ZrO₂ (polar orthorhombic Pca2₁) doped with Mg on 3.12% of the cation sublattice and charge-balanced by vacancies on 1.56% of O sites, (111) film, -3% biaxial strain, one Zr₃₁MgO₆₃ SQS by DFT (PBEsol) (remark: not checked against measurements) -> average low-frequency dielectric constant at constant strain 25.6, ε⊥ (static, normal to the film plane, fixed strain) 27.6, mean high-frequency relative permittivity 5.44, low-frequency dielectric constant along [100], the long axis, at constant strain 20.9, constant-strain static dielectric constant, b-axis component 25.8, static dielectric tensor component ε33 at fixed strain, with 3 along the polar axis c 30.2